Computed values

gaseous SbEt, name: ethylantimony / B2GP-PLYP-D3(BJ)//ωB97X-D3(BJ) (remark: not checked against measurements) / vertical ionization energy: 7.85 eV / adiabatic ionization energy: 7.78 eV / vertical electron affinity: 0.92 eV / adiabatic electron affinity: 0.98 eV / anion vertical detachment energy: 0.96 eV
amorphous mixed oxide of indium, gallium and zinc in the atomic proportions 1:4:1, Zn atom (bonded to 4 O; 2.53 Å from the defect) at interstitial H (charge -1; as a hydroxyl; nearest metals Ga at 2.4 Å, Zn at 2.5 Å, Zn at 2.5 Å, Ga at 2.8 Å and In at 3.0 Å) / r²SCAN (remark: not checked against measurements; a learned potential made the glass; it may ionize in a larger cell; metals trap two of the electrons, and in HSE06 such forms are almost never as stable as charge +1; without the cell's charged background, about 0.2 eV higher per unit of positive charge; with the core hole its sign may differ) / initial-state Zn 1s binding-energy shift (relative to its element's mean in the defect-free film): 0.34 eV / initial-state Zn 1s binding-energy shift (relative to the same atom without the defect): -0.04 eV
pristine W(110), reaction HfCl4 → HfCl3* + Cl* at a full inhibitor layer of 1,3-dimethylimidazol-2-ylidene (bound by IMe → C5H7N2* + ½ H2; 3.4 per nm²), less one molecule per cell,, 1.48 nm² periodic slab, gas held at 10 Pa / transition-state theory on r2SCAN+rVV10 (remark: not checked against measurements; with estimated vibrations) / log10 of the reverse rate constant in s⁻¹ (250 °C): 11.0 / log10 of the reaction probability per collision (250 °C): 0.0
silicon oxycarbide (amorphous, 9 at% C, 0 at% H, model formula Si42C10O64), reaction Si-O + H2 → Si-H + H-O of one molecule with one Si-O bond, at one 1.68 Å bond picked for a low product, with the attacked Si bonded to 3 O and 1 C, and the leaving O to 2 Si at an angle of 125° to the bond, at the transition state / r2SCAN+rVV10 (remark: the glass is a bond-switching model) / imaginary wavenumber with the rest of the glass held still: 1035 cm-1 / distance from the attacked Si to the leaving O: 1.98 Å / distance from the attacked Si to the molecule's attacking H: 1.70 Å / distance from the molecule's attacking H to the transferred H: 0.96 Å / distance from the leaving O to the transferred H: 1.27 Å
dimer-reconstructed Si(100)-(2×1) surface with each dimer atom capped by one F, etch step (*Ge)(*Si)(*SiF)SiF + HF(g) → (*Ge)(*Si)SiF2 + *SiHF (HF breaking the Si-Si dimer bond; Ge in place of one of the site's Si neighbours), A = 1.18 nm² per surface cell / transition-state theory on HSE06-D3(BJ)//r2SCAN+rVV10 (remark: r2SCAN+rVV10 missed its lab check on barriers) / log10 of the rate of crossing the barrier in s⁻¹ (from the gas at 1 Torr, per free site, 25 °C): -18.2 / log10 of the rate of crossing the barrier in s⁻¹ (from the gas at 1 Torr, per free site, 250 °C): -9.0 / log10 of the rate of crossing the barrier in s⁻¹ (from the gas at 1 Torr, per free site, 600 °C): -4.0 / log10 of the rate constant of crossing the barrier in s⁻¹ (from the adsorbed state, 25 °C): -13.4 / log10 of the rate constant of crossing the barrier in s⁻¹ (from the adsorbed state, 250 °C): -2.3 / log10 of the rate constant of crossing the barrier in s⁻¹ (from the adsorbed state, 600 °C): 3.6
hafnium silicate (HfSiO4) in I41/amd, tetragonal, defect pair of a vacant O site and substitutional N on the O site, charge +2, spin 1/2, about Cs symmetry, nucleus: O with 1 Si at 1.63 Å and 2 Hf at 2.12 to 2.30 Å, 2.71 Å from the atom with the most spin, mean of 2 alike / PBEsol on HSE06 geometries (remark: the sign means little, as η is near 1) / quadrupole coupling eQVzz/h of ¹⁷O: -2.43 MHz
zinc blende AlN with B on 8.33% of the cation sites, stress-free, one quasi-random Al44B4N48 cell / HSE06 on r2SCAN+rVV10 geometries (remark: this method missed its lab check) / computed band gap (counting any defect levels): 4.43 eV
reaction TiBr* + H* → Ti* + HBr* on Si-terminated C54-TiSi2(111) / harmonic transition-state theory on RPBE//rev-vdW-DF2 / log10 of the forward rate constant in s⁻¹ (200 °C, per site at unit coverages): -8.8 / log10 of the forward rate constant in s⁻¹ (300 °C, per site at unit coverages): -5.0 / log10 of the forward rate constant in s⁻¹ (400 °C, per site at unit coverages): -2.2 / log10 of the backward rate constant in s⁻¹ (300 °C, per site at unit coverages): 12.6
surface-bound AlClI2 on aluminum-terminated Al3Ti(110) / rev-vdW-DF2 (remark: this method missed its lab check; some starts fell apart, so it may be short-lived) / adsorption energy (negative if bound): -2.33 eV / formation energy (against Al(s), HCl(g), HI(g) and H2(g)): -5.13 eV
NH3* + O* → NH2* + OH* over Mo(110) at an O precoverage of 10.7 per nm², lateral cell area: 1.12 nm² / harmonic transition-state theory on RPBE//rev-vdW-DF2 (remark: the layer has a lower arrangement that the search missed; the layer rearranges into a higher form than its reference, and a lower one may exist) / log10 of the forward rate constant in s⁻¹ (200 °C, per site at unit coverages): -1.7 / log10 of the forward rate constant in s⁻¹ (300 °C, per site at unit coverages): 0.8 / log10 of the forward rate constant in s⁻¹ (400 °C, per site at unit coverages): 2.6 / log10 of the backward rate constant in s⁻¹ (300 °C, per site at unit coverages): 5.7
Ca-Mo co-doped Pbcn HfO2 (6.25 cat.% Ca, 6.25 cat.% Mo), zero stress, one Hf28Ca2Mo2O64 special quasirandom structure (SQS) / r2SCAN+rVV10 / effective coordination number of O: 2.7 / mean bond length of O: 2.058 Å
iridium (Ir) in Fm-3m, cubic, Pt on a lattice site / PBEsol + defect scattering theory (remark: spin-orbit coupling would change it) / residual resistivity in the dilute limit: 0.646 μΩ cm per at.%
MgZn2-type YRe2, r2SCAN-optimized geometry / HSE06 + Boltzmann transport with a constant relaxation time (remark: the same calculation in r2SCAN missed its lab check on Hall coefficients for a constant mean free path; the mean Hall coefficient's sign depends on the scattering that is assumed) / ordinary weak-field Hall coefficient at 295 K (negative if electron-like) (field along a): -0.813 ×10⁻¹⁰ m³/C / ordinary weak-field Hall coefficient at 295 K (negative if electron-like) (field along c): 6.73 ×10⁻¹⁰ m³/C / ordinary weak-field Hall coefficient at 295 K (negative if electron-like) (averaged over directions): 1.70 ×10⁻¹⁰ m³/C
P–Tc pair (neutral atoms, isolated), most stable electronic state found, E = 0 for the dissociated atoms / scalar-relativistic LDA (remark: not checked against measurements) / interaction energy (0.2 Å apart): 11571.9 eV / interaction energy (0.25 Å apart): 7080.7 eV / interaction energy (0.3 Å apart): 4641.8 eV / interaction energy (0.35 Å apart): 3226.8 eV / interaction energy (0.4 Å apart): 2301.8 eV / interaction energy (0.45 Å apart): 1642.0 eV
interstitial H in amorphous In-Zn oxide (In:Zn = 5:1) / r²SCAN (remark: a learned potential made the glass; the activation energy is too high, to judge by measurements) / standard deviation over samples of the long-range migration barrier from the deepest site (charge +1): 0.12 eV
ordered Hf0.5Zr0.5O2 in Pc, monoclinic, zirconium–oxygen divacancy, polar orthorhombic phase, Hf and Zr in alternate (001) planes, charge -1, spin 1/2, on the O site with 1 Hf and 2 Zr at a mean 2.11 Å, about C1 symmetry, nucleus: O with 2 Zr at 2.07 to 2.15 Å, 1 Hf at 2.19 Å and 1 O at 2.21 Å, 2.21 Å from the atom with the most spin / HSE06 (remark: this charge is never the stable one) / net p spin on the atom (in its PAW sphere): 0.233 electrons
one Ni atom on free-standing monolayer 1T-HfS2 with one S vacancy in the upper face / r2SCAN+rVV10 (remark: not checked against measurements) / barrier to pass through the sheet from where it lands (from above): 1.63 eV / barrier to pass through the sheet from where it lands (from below): 1.60 eV
monolayer SnSe (SnS type), at +1% biaxial strain, uniform polarization reversal at fixed lattice, s is the path length over all atoms / r2SCAN+rVV10 (remark: not checked against measurements) / polar displacement of the metals along the armchair axis at s = 0.14 Å: 0.33 Å / polar displacement of the metals along the armchair axis at s = 0.27 Å: 0.23 Å / polar displacement of the metals along the armchair axis at s = 0.45 Å: 0.09 Å / polar displacement of the metals along the armchair axis at s = 0.56 Å: 0.03 Å / polar displacement of the metals along the armchair axis at s = 0.66 Å: 0.00 Å
gas-phase ion-pair formation e⁻ + SiCl2(SMe2) → SiCl(SMe2)⁺ + Cl⁻ + e⁻ / B2GP-PLYP-D3(BJ)//ωB97X-D3(BJ) (remark: not checked against measurements) / thermochemical threshold energy at 0 K: 6.88 eV
*CH4 → *CH3 + *H on Mo3Si(110) (Si-terminated) / rev-vdW-DF2 (remark: this method missed its lab check; the barrier may be too low, as DFT didn't follow the whole path) / activation barrier from the adsorbed reactant: 1.05 eV / energy of the transition state relative to the gas-phase reactant: 0.91 eV
α-cristobalite SiO2(101) surface with 4.9 single silanol groups per nm², band of the Si-O stretch of OH bonded to Hf and Si (mixed with the motion of the slab's own bonds; one mode per cell) at the reacting site before the step O-HfCl3* + H2O → O-HfCl2(OH)* + HCl (earlier: HfCl4 binds at O-H and loses Cl as HCl), A_cell = 1.6 nm² / PBEsol (remark: not checked against measurements; less sure, as it couples to atoms that were held) / infrared intensity (per cell, field normal to the surface): 31 km/mol
TeCl3⁺ + Cl + 2e⁻ channel in electron ionization of gaseous TeCl4 / CCSD(T)//ωB97X-D3(BJ) (remark: not checked against measurements) / thermochemical threshold energy at 0 K: 10.22 eV
hydroxylated alpha-phase Al2O3 (0001) with 15.3 × 10¹⁴ bridging OH groups per cm², surface O atom (bonded to H and 2 Al, and to Al of the adsorbate; donating 2 H bonds to O; level with the adsorbate-free surface's top heavy atom; one of 2 alike) beside the adsorbed product of the step O-AlMe(OiPr)* + H2O → O-Al(OH)(OiPr)* + CH4 (earlier: AlMe2(OiPr) monomer binds at O-H and loses Me as CH4), surface coverage 0.73 nm⁻² / r2SCAN ΔSCF on r2SCAN+rVV10 geometries (remark: its lab check passed, but had no case like this; the product may have lower forms) / core-level O 1s binding energy (from the vacuum level of the adsorbate-free surface, calibrated to one measured line): 535.94 eV / core-level O 1s binding-energy shift (relative to the substrate's own line): 1.70 eV / initial-state part of the O 1s shift (relative to the substrate's own line): 1.02 eV / final-state (screening) part of the O 1s shift (relative to the substrate's own line): 0.68 eV
amorphous mixed oxide of indium, gallium and zinc in the atomic proportions 2:1:1, O atom (bonded to 3 In; 3.10 Å from the defect) at an O vacancy (charge +2; the missing O was bonded to 2 In and 1 Zn; nearest metals In at 2.5 Å, In at 2.5 Å, Zn at 2.6 Å, Ga at 2.7 Å and Ga at 3.4 Å) / r²SCAN (remark: such values missed their lab check; a learned potential made the glass) / quadrupole coupling C_Q of ¹⁷O: 4.70 MHz / field-gradient asymmetry η: 0.58
bare Al(111) surface, O atom (bonded to H, and to 3 Al of the surface) of intact adsorbed OH, surface coverage 0.91 nm⁻² / PBEsol ΔSCF on r2SCAN+rVV10 geometries (remark: its lab check passed, but had no case like this) / core-level O 1s binding energy (from the Fermi level, calibrated to one measured line): 533.14 eV
m-hafnium oxide, Ti_{i} migration, path: the lowest for long-range travel along one line, charge +4 / r²SCAN (remark: a rival form or path lies close; not checked against measurements) / migration volume (positive if pressure raises the barrier): 9.3 Å³ / slope of the migration barrier with tensile biaxial strain in the (001) plane: -7 meV/% / slope of the migration barrier with tensile strain under uniaxial stress along [100]: -84 meV/%
Rh(PF3)2(ads) → Rh(PF3)(ads) + PF3(ads) on Rh(111) / RPBE//rev-vdW-DF2 (remark: this method puts whole depositions too far uphill) / reaction energy (each species adsorbed separately): -0.02 eV
dititanium nitride (Ti2N) in P42/mnm, tetragonal, hydrogen trapped by the titanium vacancy, H coordinated by 3 Ti and 1 N, vacancy formation energy included, H referenced to H2 gas and removed Ti to elemental Ti / RPBE on rescaled r2SCAN geometries (remark: not checked against measurements) / solution energy (without zero-point energy): 2.83 eV / solution energy (with zero-point energy from r2SCAN): 2.87 eV
reaction Ru(dmbd)(CO)3(g) + 15 O3(g) → Ru(s) + 9 CO2(g) + 5 H2(g) + 15 O2(g), dmbd: 2,3-dimethylbutadiene / r2SCAN+rVV10//rev-vdW-DF2 (remark: this method missed its lab check, putting depositions too far uphill) / electronic reaction energy: -56.06 eV / reaction free energy with each gas at 1 bar (200 °C): -64.82 eV / reaction free energy with each gas at 1 bar (300 °C): -66.52 eV / reaction free energy with each gas at 1 bar (400 °C): -68.19 eV
wurtzite-phase Zn0.67Mg0.33O(0001) layer between two platinum (111) contacts held at the same potential, MFM stack with abrupt interfaces, single-domain FE of 8 cation layers, lower-fraction cation in ordered zigzag chains, FCC platinum strained to the FE lattice / PBEsol with a finer k-mesh on r2SCAN+rVV10 geometries (remark: the same calculation in HSE06 missed its lab check; a band edge may be pinned at the Fermi level) / electron barrier (interface that the polarization points away from): 0.12 eV / electron barrier (interface that the polarization points toward): 0.68 eV / hole barrier (interface that the polarization points away from): 1.49 eV / hole barrier (interface that the polarization points toward): 0.93 eV
Si0.5Ge0.5(100)-(2×1), with one H on each dimer atom, C atom (in CH3; bonded to 3 H, and to Si of the surface) of reacted AlMe3 (split into C2H6Al (on Ge) and CH3 (on Si)), coverage 0.82 per nm² / HSE06 ΔSCF on r2SCAN+rVV10 geometries (remark: its lab check passed, but had no case like this; one random arrangement of the alloy; other products may be lower) / core-level C 1s binding energy (from the vacuum level of the adsorbate-free surface, calibrated to one measured line): 288.84 eV
pristine TiN(100), reaction [C4H9S]* + Ru(C6H6)(chd) → [C4H9S]Ru(C6H6)* + chd (Ru(C6H6)(chd) = (benzene)(1,3-cyclohexadiene)ruthenium) at a full inhibitor layer of butanethiol (bound by BuSH → C4H9S* + ½ H2; 5.6 per nm²), slab cell with a surface area of 1.78 nm² / r2SCAN+rVV10 (remark: not checked against measurements; from a constrained structure, not a true saddle; its electronic state is in doubt; the reference layer relaxed to a lower form) / transition-state energy (relative to the separated reactants): 5.18 eV / activation barrier (from the adsorbed state): 5.65 eV